{"compound": "alpha-quartz SiO2", "system": "gold-on-silicon substitution, charge -1, atom: Si with 4 O at 1.60 to 1.63 Å, 3.1 Å from the defect", "method": "PBEsol ΔSCF on r²SCAN geometries", "remark": "such values missed their lab check; the frozen core may make Si's shifts 10 to 20% too large", "Si 2p core-level binding energy shift from the defect-free crystal [eV]": -1.43}
{"compound": "β-Si3N4", "space_group": "P63/m", "system": "C on N's site next to interstitial H, charge 0, on the N site with 3 Si at 1.73 to 1.74 Å, atom: Si with 3 N at 1.73 to 1.74 Å and 1 C at 1.82 Å, 1.8 Å from the defect", "method": "HSE06 ΔSCF on r²SCAN geometries", "remark": "such values missed their lab check; the frozen core may make Si's shifts 10 to 20% too large", "Si 2p core-level binding energy shift from the defect-free crystal [eV]": -0.44}